First-principles data

## orthorhombic ordered Sn0.5Ge0.5O2 (space group Cmmm), (100)-oriented surface, 12.9 Å film
WC results
IP: 7.9 eV

## hexagonal NbSeTe (space group P63mc), isolated sheet, 5 layers
PBE+D3(BJ) results
remark: doubtful
WF: 5.2 eV